Computed values

crystal	symmetry	method	net magnetic moment [μB/atom]
Pt7Au2	P-31m	r²SCAN+rVV10	0.00
LiSc3Ru2	P4/mmm	r²SCAN	0.00
CdCrIO6	P312	r²SCAN+U	0.00
Li4Ni3Mn(PO4)4	Pm	r²SCAN+U	0.11